Calculated properties

When S substituting for Se (next to 3 Mo) in TaMoSe4 (P-6m2) (1 in 16) is calculated with rev-vdW-DF2, the a is 3.368 Å, the unit cell dimension c is 12.90 Å, the average of the 3 shortest interatomic distances from the doping site is 2.430 Å and the ΔV/V (per-atom volumes) is -0.791 %.